| formula | symmetry | case | functional | remark | E<sub>form</sub> [eV] |
|---|---|---|---|---|---|
| Mo<sub>2</sub>P<sub>3</sub> | P-6m2 | neutral P self-interstitial, 35-atom simulation cell, P-rich chemical potentials | HSE06 | doubtful: it includes the strain energy of another functional's geometry | 4.9 |